Relaxed structures from a DFT study of NH2 adsorbed on fluorinated rutile GeO2(110), with 5.6 terminal F and 5.6 bridging F per nm²

They can include metastable forms and reference structures, such as a clean host or a free molecule. Learned potentials proposed many of the starting structures, and made any amorphous part.

A slab (F24Ge48H2NO84, net moment 1 μB), relaxed in r2SCAN+rVV10 with the first 78 atoms held:
159
Lattice="10.6193 0 0 3.3333 10.0826 0 0 0 30" pbc="T T F"
F 0.001 0 5
F 2.326 1.68 5
F 4.652 3.361 5
F 6.977 5.042 5
F 9.302 6.722 5
F 11.627 8.402 5
F 6.473 0.841 5.663
F 8.798 2.521 5.663
F 11.123 4.201 5.662
F 2.83 5.882 5.662
F 5.155 7.562 5.662
F 7.481 9.243 5.663
Ge 0 0.001 6.717
Ge 2.326 1.681 6.717
Ge 4.651 3.361 6.717
Ge 6.977 5.042 6.717
Ge 9.302 6.722 6.717
Ge 11.627 8.403 6.717
O 8.725 0.173 6.83
O 4.22 1.508 6.831
O 11.05 1.853 6.83
O 6.546 3.189 6.831
O 2.756 3.534 6.83
O 8.871 4.869 6.831
O 5.082 5.214 6.83
O 11.197 6.55 6.83
O 7.407 6.895 6.83
O 2.903 8.23 6.83
O 9.733 8.575 6.83
O 5.228 9.91 6.83
Ge 5.31 0.001 6.934
Ge 7.635 1.681 6.933
Ge 9.961 3.361 6.933
Ge 1.667 5.042 6.933
Ge 3.992 6.722 6.933
Ge 6.318 8.403 6.933
O 6.473 0.841 8.081
O 8.798 2.521 8.082
O 11.123 4.201 8.081
O 2.829 5.882 8.081
O 5.155 7.562 8.081
O 7.48 9.243 8.081
O 0.001 0 8.687
O 2.326 1.681 8.687
O 4.651 3.361 8.687
O 6.977 5.042 8.687
O 9.302 6.722 8.687
O 11.628 8.402 8.687
Ge 1.163 0.841 9.883
Ge 3.489 2.521 9.883
Ge 5.814 4.201 9.883
Ge 8.139 5.882 9.883
Ge 10.465 7.562 9.883
Ge 12.79 9.243 9.883
O 8.341 0.704 9.957
Ge 6.473 0.841 10.008
O 4.604 0.977 9.957
O 10.666 2.385 9.957
Ge 8.798 2.521 10.009
O 6.93 2.657 9.957
O 2.373 4.065 9.957
Ge 11.123 4.201 10.009
O 9.255 4.338 9.958
O 4.698 5.745 9.957
Ge 2.83 5.882 10.008
O 11.581 6.018 9.957
O 7.023 7.426 9.957
Ge 5.155 7.562 10.008
O 3.287 7.699 9.958
O 9.349 9.106 9.957
Ge 7.481 9.243 10.008
O 5.612 9.379 9.957
O 0 0.001 11.112
O 2.326 1.681 11.112
O 4.651 3.361 11.112
O 6.976 5.042 11.112
O 9.302 6.722 11.112
O 11.627 8.403 11.112
O 6.471 0.842 11.896
O 8.796 2.521 11.899
O 11.111 4.195 11.891
O 2.829 5.884 11.883
O 5.165 7.572 11.892
O 7.48 9.244 11.899
Ge 0 0.001 12.986
Ge 2.325 1.682 12.986
Ge 4.65 3.362 12.983
O 2.779 3.503 13.048
Ge 6.975 5.043 12.986
O 5.104 5.183 13.049
Ge 9.301 6.723 12.986
Ge 11.626 8.404 12.982
Ge 5.31 0.001 13.12
O 8.752 0.135 13.06
O 4.191 1.548 13.065
Ge 7.633 1.68 13.121
O 11.076 1.818 13.062
O 6.517 3.228 13.065
Ge 9.954 3.356 13.128
O 8.844 4.905 13.067
Ge 12.273 5.033 13.076
O 11.173 6.582 13.054
Ge 4.007 6.734 13.081
O 7.432 6.859 13.062
O 2.879 8.263 13.055
Ge 6.322 8.406 13.132
O 9.76 8.537 13.06
O 5.202 9.948 13.068
O 6.473 0.839 14.329
O 8.8 2.52 14.336
O 11.137 4.206 14.334
O 2.832 5.877 14.28
O 5.144 7.552 14.339
O 7.481 9.241 14.336
O 2.317 1.709 14.946
O 4.633 3.386 14.939
O 6.956 5.057 14.944
O 9.309 6.717 14.94
O 11.635 8.393 14.938
O 3.335 10.074 14.943
Ge 1.162 0.844 16.082
Ge 3.501 2.513 16.088
Ge 5.817 4.189 16.088
Ge 2.827 5.886 16.11
Ge 8.134 5.887 16.081
Ge 10.453 7.581 16.081
Ge 12.776 9.257 16.084
O 8.364 0.674 16.199
O 4.578 1.01 16.186
O 10.697 2.361 16.218
O 6.907 2.693 16.186
O 9.232 4.38 16.205
O 11.583 6.062 16.229
O 7.04 7.391 16.214
O 3.239 7.706 16.242
O 9.37 9.076 16.197
O 5.579 9.415 16.206
Ge 6.47 0.844 16.29
Ge 8.794 2.523 16.296
O 2.413 4.071 16.277
Ge 11.113 4.206 16.285
O 4.68 5.704 16.269
Ge 5.155 7.568 16.309
Ge 7.479 9.246 16.296
F 2.332 1.696 17.374
F 4.679 3.327 17.366
F 6.965 5.041 17.37
F 9.313 6.724 17.368
F 11.618 8.41 17.375
F 13.947 10.076 17.369
F 6.467 0.849 18.015
F 8.797 2.533 18.022
F 11.128 4.239 18.038
F 5.127 7.558 18.042
F 7.474 9.25 18.021
F 2.702 6.09 18.232
N 3.008 4.953 19.123
H 2.056 4.583 19.223
H 3.221 5.487 19.966

A slab (F24Ge48H2NO84, net moment 1 μB), relaxed in r2SCAN+rVV10 with the first 78 atoms held:
159
Lattice="10.6193 0 0 3.3333 10.0826 0 0 0 30" pbc="T T F"
F 0.001 0 5
F 2.326 1.68 5
F 4.652 3.361 5
F 6.977 5.042 5
F 9.302 6.722 5
F 11.627 8.402 5
F 6.473 0.841 5.663
F 8.798 2.521 5.663
F 11.123 4.201 5.662
F 2.83 5.882 5.662
F 5.155 7.562 5.662
F 7.481 9.243 5.663
Ge 0 0.001 6.717
Ge 2.326 1.681 6.717
Ge 4.651 3.361 6.717
Ge 6.977 5.042 6.717
Ge 9.302 6.722 6.717
Ge 11.627 8.403 6.717
O 8.725 0.173 6.83
O 4.22 1.508 6.831
O 11.05 1.853 6.83
O 6.546 3.189 6.831
O 2.756 3.534 6.83
O 8.871 4.869 6.831
O 5.082 5.214 6.83
O 11.197 6.55 6.83
O 7.407 6.895 6.83
O 2.903 8.23 6.83
O 9.733 8.575 6.83
O 5.228 9.91 6.83
Ge 5.31 0.001 6.934
Ge 7.635 1.681 6.933
Ge 9.961 3.361 6.933
Ge 1.667 5.042 6.933
Ge 3.992 6.722 6.933
Ge 6.318 8.403 6.933
O 6.473 0.841 8.081
O 8.798 2.521 8.082
O 11.123 4.201 8.081
O 2.829 5.882 8.081
O 5.155 7.562 8.081
O 7.48 9.243 8.081
O 0.001 0 8.687
O 2.326 1.681 8.687
O 4.651 3.361 8.687
O 6.977 5.042 8.687
O 9.302 6.722 8.687
O 11.628 8.402 8.687
Ge 1.163 0.841 9.883
Ge 3.489 2.521 9.883
Ge 5.814 4.201 9.883
Ge 8.139 5.882 9.883
Ge 10.465 7.562 9.883
Ge 12.79 9.243 9.883
O 8.341 0.704 9.957
Ge 6.473 0.841 10.008
O 4.604 0.977 9.957
O 10.666 2.385 9.957
Ge 8.798 2.521 10.009
O 6.93 2.657 9.957
O 2.373 4.065 9.957
Ge 11.123 4.201 10.009
O 9.255 4.338 9.958
O 4.698 5.745 9.957
Ge 2.83 5.882 10.008
O 11.581 6.018 9.957
O 7.023 7.426 9.957
Ge 5.155 7.562 10.008
O 3.287 7.699 9.958
O 9.349 9.106 9.957
Ge 7.481 9.243 10.008
O 5.612 9.379 9.957
O 0 0.001 11.112
O 2.326 1.681 11.112
O 4.651 3.361 11.112
O 6.976 5.042 11.112
O 9.302 6.722 11.112
O 11.627 8.403 11.112
O 6.472 0.838 11.898
O 8.789 2.513 11.892
O 11.125 4.201 11.884
O 2.841 5.888 11.893
O 5.157 7.56 11.899
O 7.482 9.24 11.896
Ge 0.001 0 12.986
Ge 2.327 1.679 12.983
Ge 4.651 3.36 12.987
Ge 6.977 5.04 12.985
Ge 9.303 6.721 12.98
Ge 11.629 8.402 12.985
O 8.751 0.137 13.065
O 4.193 1.545 13.06
Ge 7.628 1.675 13.127
O 11.074 1.821 13.053
O 6.52 3.223 13.061
Ge 9.95 3.352 13.079
O 2.78 3.501 13.054
O 8.849 4.9 13.05
Ge 1.682 5.052 13.084
O 5.109 5.177 13.067
O 11.173 6.581 13.051
Ge 3.998 6.725 13.132
O 7.437 6.854 13.066
O 2.878 8.266 13.061
Ge 6.319 8.402 13.12
O 9.761 8.535 13.066
O 5.201 9.948 13.06
Ge 8.642 10.081 13.121
O 6.473 0.841 14.336
O 8.807 2.534 14.334
O 11.119 4.205 14.285
O 2.817 5.875 14.339
O 5.156 7.562 14.336
O 7.481 9.242 14.329
O 10.619 0.012 14.94
O 2.318 1.692 14.939
O 4.64 3.364 14.942
O 6.997 5.021 14.943
O 9.318 6.698 14.943
O 11.639 8.383 14.94
Ge 1.178 0.825 16.084
Ge 3.496 2.503 16.088
Ge 5.813 4.197 16.082
Ge 11.128 4.195 16.12
Ge 8.13 5.894 16.08
Ge 10.46 7.573 16.078
Ge 12.797 9.239 16.082
O 8.374 0.669 16.203
O 4.583 1.006 16.197
O 10.706 2.373 16.235
O 6.913 2.692 16.211
O 2.366 4.02 16.243
O 4.724 5.703 16.203
O 7.051 7.388 16.187
O 3.261 7.729 16.206
O 9.376 9.069 16.187
O 5.591 9.408 16.195
Ge 6.472 0.835 16.296
Ge 8.796 2.508 16.281
O 9.27 4.378 16.283
Ge 2.837 5.882 16.308
O 11.534 6.019 16.265
Ge 5.158 7.559 16.296
Ge 7.482 9.24 16.29
F 0.007 0.009 17.367
F 2.331 1.668 17.373
F 4.643 3.357 17.368
F 6.994 5.042 17.373
F 9.293 6.738 17.386
F 11.624 8.392 17.367
F 6.483 0.833 18.02
F 8.816 2.521 18.032
F 2.817 5.875 18.036
F 5.163 7.553 18.019
F 7.491 9.229 18.014
F 11.291 4.083 18.231
H 9.552 3.955 19.051
H 10.223 5.466 19.069
N 10.385 4.49 19.324

A slab (F24Ge48H2NO84, net moment 1 μB), relaxed in r2SCAN+rVV10 with the first 78 atoms held:
159
Lattice="10.6193 0 0 3.3333 10.0826 0 0 0 30" pbc="T T F"
F 0.001 0 5
F 2.326 1.68 5
F 4.652 3.361 5
F 6.977 5.042 5
F 9.302 6.722 5
F 11.627 8.402 5
F 6.473 0.841 5.663
F 8.798 2.521 5.663
F 11.123 4.201 5.662
F 2.83 5.882 5.662
F 5.155 7.562 5.662
F 7.481 9.243 5.663
Ge 0 0.001 6.717
Ge 2.326 1.681 6.717
Ge 4.651 3.361 6.717
Ge 6.977 5.042 6.717
Ge 9.302 6.722 6.717
Ge 11.627 8.403 6.717
O 8.725 0.173 6.83
O 4.22 1.508 6.831
O 11.05 1.853 6.83
O 6.546 3.189 6.831
O 2.756 3.534 6.83
O 8.871 4.869 6.831
O 5.082 5.214 6.83
O 11.197 6.55 6.83
O 7.407 6.895 6.83
O 2.903 8.23 6.83
O 9.733 8.575 6.83
O 5.228 9.91 6.83
Ge 5.31 0.001 6.934
Ge 7.635 1.681 6.933
Ge 9.961 3.361 6.933
Ge 1.667 5.042 6.933
Ge 3.992 6.722 6.933
Ge 6.318 8.403 6.933
O 6.473 0.841 8.081
O 8.798 2.521 8.082
O 11.123 4.201 8.081
O 2.829 5.882 8.081
O 5.155 7.562 8.081
O 7.48 9.243 8.081
O 0.001 0 8.687
O 2.326 1.681 8.687
O 4.651 3.361 8.687
O 6.977 5.042 8.687
O 9.302 6.722 8.687
O 11.628 8.402 8.687
Ge 1.163 0.841 9.883
Ge 3.489 2.521 9.883
Ge 5.814 4.201 9.883
Ge 8.139 5.882 9.883
Ge 10.465 7.562 9.883
Ge 12.79 9.243 9.883
O 8.341 0.704 9.957
Ge 6.473 0.841 10.008
O 4.604 0.977 9.957
O 10.666 2.385 9.957
Ge 8.798 2.521 10.009
O 6.93 2.657 9.957
O 2.373 4.065 9.957
Ge 11.123 4.201 10.009
O 9.255 4.338 9.958
O 4.698 5.745 9.957
Ge 2.83 5.882 10.008
O 11.581 6.018 9.957
O 7.023 7.426 9.957
Ge 5.155 7.562 10.008
O 3.287 7.699 9.958
O 9.349 9.106 9.957
Ge 7.481 9.243 10.008
O 5.612 9.379 9.957
O 0 0.001 11.112
O 2.326 1.681 11.112
O 4.651 3.361 11.112
O 6.976 5.042 11.112
O 9.302 6.722 11.112
O 11.627 8.403 11.112
O 6.47 0.842 11.898
O 8.79 2.519 11.895
O 11.121 4.205 11.89
O 2.834 5.889 11.894
O 5.155 7.565 11.898
O 7.479 9.244 11.897
Ge 10.619 0.002 12.983
Ge 2.325 1.682 12.982
Ge 4.65 3.362 12.984
Ge 6.974 5.042 12.983
Ge 9.3 6.724 12.979
Ge 11.628 8.406 12.982
Ge 5.308 0.001 13.121
O 8.751 0.14 13.057
O 4.192 1.548 13.065
Ge 7.629 1.678 13.122
O 11.073 1.822 13.052
O 6.519 3.225 13.065
Ge 9.952 3.356 13.092
O 2.78 3.502 13.052
O 8.846 4.904 13.061
Ge 1.675 5.049 13.093
O 5.106 5.179 13.057
O 11.172 6.585 13.061
Ge 3.997 6.727 13.122
O 7.433 6.857 13.059
O 2.877 8.267 13.064
Ge 6.318 8.404 13.121
O 9.76 8.539 13.059
O 5.2 9.949 13.065
O 6.478 0.84 14.337
O 8.807 2.524 14.334
O 11.126 4.197 14.306
O 2.825 5.875 14.335
O 5.155 7.557 14.337
O 7.482 9.241 14.331
O 10.609 0.02 14.941
O 2.311 1.701 14.935
O 4.636 3.377 14.941
O 6.97 5.042 14.938
O 9.3 6.724 14.935
O 11.629 8.411 14.937
Ge 1.172 0.831 16.078
Ge 3.494 2.51 16.079
Ge 5.806 4.205 16.086
Ge 8.122 5.901 16.066
Ge 10.453 7.585 16.064
Ge 12.79 9.251 16.085
O 8.371 0.684 16.231
O 4.582 1.013 16.185
O 6.907 2.701 16.208
Ge 11.126 4.201 16.174
O 9.241 4.388 16.217
O 4.708 5.711 16.23
O 11.536 6.048 16.213
O 7.045 7.396 16.203
O 3.253 7.735 16.207
O 9.371 9.076 16.203
O 5.585 9.412 16.184
Ge 6.467 0.845 16.297
O 10.701 2.372 16.255
Ge 8.787 2.524 16.273
O 2.373 4.028 16.252
Ge 2.829 5.894 16.277
Ge 5.152 7.569 16.296
Ge 7.476 9.248 16.288
F 0.009 0.008 17.37
F 2.351 1.645 17.359
F 4.641 3.356 17.37
F 6.985 5.047 17.369
F 9.309 6.714 17.379
F 11.619 8.397 17.367
F 6.471 0.857 18.023
F 8.835 2.615 18.031
F 2.724 5.877 18.029
F 5.14 7.57 18.022
F 7.474 9.253 18.013
N 11.027 4.308 18.254
H 10.07 4.1 18.565
H 11.382 5.209 18.587
F 1.193 3.367 18.906

A slab (F24Ge48H2NO84, net moment 1 μB), relaxed in r2SCAN+rVV10 with the first 78 atoms held:
159
Lattice="10.6193 0 0 3.3333 10.0826 0 0 0 30" pbc="T T F"
F 0.001 0 5
F 2.326 1.68 5
F 4.652 3.361 5
F 6.977 5.042 5
F 9.302 6.722 5
F 11.627 8.402 5
F 6.473 0.841 5.663
F 8.798 2.521 5.663
F 11.123 4.201 5.662
F 2.83 5.882 5.662
F 5.155 7.562 5.662
F 7.481 9.243 5.663
Ge 0 0.001 6.717
Ge 2.326 1.681 6.717
Ge 4.651 3.361 6.717
Ge 6.977 5.042 6.717
Ge 9.302 6.722 6.717
Ge 11.627 8.403 6.717
O 8.725 0.173 6.83
O 4.22 1.508 6.831
O 11.05 1.853 6.83
O 6.546 3.189 6.831
O 2.756 3.534 6.83
O 8.871 4.869 6.831
O 5.082 5.214 6.83
O 11.197 6.55 6.83
O 7.407 6.895 6.83
O 2.903 8.23 6.83
O 9.733 8.575 6.83
O 5.228 9.91 6.83
Ge 5.31 0.001 6.934
Ge 7.635 1.681 6.933
Ge 9.961 3.361 6.933
Ge 1.667 5.042 6.933
Ge 3.992 6.722 6.933
Ge 6.318 8.403 6.933
O 6.473 0.841 8.081
O 8.798 2.521 8.082
O 11.123 4.201 8.081
O 2.829 5.882 8.081
O 5.155 7.562 8.081
O 7.48 9.243 8.081
O 0.001 0 8.687
O 2.326 1.681 8.687
O 4.651 3.361 8.687
O 6.977 5.042 8.687
O 9.302 6.722 8.687
O 11.628 8.402 8.687
Ge 1.163 0.841 9.883
Ge 3.489 2.521 9.883
Ge 5.814 4.201 9.883
Ge 8.139 5.882 9.883
Ge 10.465 7.562 9.883
Ge 12.79 9.243 9.883
O 8.341 0.704 9.957
Ge 6.473 0.841 10.008
O 4.604 0.977 9.957
O 10.666 2.385 9.957
Ge 8.798 2.521 10.009
O 6.93 2.657 9.957
O 2.373 4.065 9.957
Ge 11.123 4.201 10.009
O 9.255 4.338 9.958
O 4.698 5.745 9.957
Ge 2.83 5.882 10.008
O 11.581 6.018 9.957
O 7.023 7.426 9.957
Ge 5.155 7.562 10.008
O 3.287 7.699 9.958
O 9.349 9.106 9.957
Ge 7.481 9.243 10.008
O 5.612 9.379 9.957
O 0 0.001 11.112
O 2.326 1.681 11.112
O 4.651 3.361 11.112
O 6.976 5.042 11.112
O 9.302 6.722 11.112
O 11.627 8.403 11.112
O 6.472 0.841 11.885
O 8.798 2.521 11.885
O 11.123 4.202 11.884
O 2.828 5.883 11.885
O 5.154 7.564 11.885
O 7.48 9.244 11.884
Ge 0 0.001 12.987
O 8.751 0.137 13.038
O 4.194 1.546 13.042
Ge 2.326 1.682 12.987
O 11.076 1.817 13.038
O 6.519 3.225 13.037
Ge 4.652 3.363 12.992
O 2.783 3.498 13.039
O 8.844 4.905 13.042
Ge 6.974 5.041 12.991
O 5.107 5.179 13.035
O 11.17 6.586 13.04
Ge 9.301 6.722 12.986
O 7.433 6.858 13.039
O 2.876 8.267 13.04
Ge 11.627 8.403 12.987
O 9.759 8.539 13.038
O 5.202 9.947 13.04
Ge 5.31 0.001 13.112
Ge 7.635 1.681 13.112
Ge 9.96 3.361 13.113
Ge 1.667 5.041 13.111
Ge 3.993 6.723 13.111
Ge 6.318 8.402 13.112
O 6.473 0.841 14.309
O 8.797 2.52 14.309
O 11.125 4.2 14.306
O 2.832 5.881 14.308
O 5.155 7.56 14.309
O 7.481 9.241 14.307
O 10.618 0.003 14.914
O 2.324 1.685 14.912
O 4.654 3.37 14.917
O 6.966 5.042 14.916
O 9.299 6.726 14.911
O 11.626 8.405 14.913
Ge 1.163 0.843 16.06
Ge 3.49 2.522 16.056
Ge 5.811 4.204 16.091
Ge 8.138 5.881 16.053
Ge 10.462 7.564 16.059
Ge 12.788 9.246 16.059
O 8.366 0.67 16.167
O 4.578 1.008 16.158
O 10.693 2.349 16.167
O 6.902 2.696 16.174
O 2.396 4.035 16.169
O 9.234 4.373 16.156
O 4.72 5.712 16.187
O 11.551 6.057 16.159
O 7.046 7.394 16.168
O 3.259 7.736 16.162
O 9.375 9.07 16.166
O 5.584 9.418 16.163
Ge 6.47 0.842 16.278
Ge 8.797 2.524 16.278
Ge 11.123 4.202 16.274
Ge 2.825 5.885 16.271
Ge 5.154 7.566 16.276
Ge 7.48 9.244 16.274
F 10.618 0 17.332
F 2.325 1.681 17.329
F 4.632 3.336 17.326
F 7.01 5.051 17.324
F 9.303 6.723 17.328
F 11.629 8.404 17.332
F 6.471 0.835 17.996
F 8.804 2.523 17.995
F 11.121 4.208 17.993
F 2.797 5.908 17.995
F 5.141 7.587 17.998
F 7.477 9.244 17.993
N 5.276 5.041 19.512
H 4.419 5.599 19.574
H 5.779 5.254 20.378
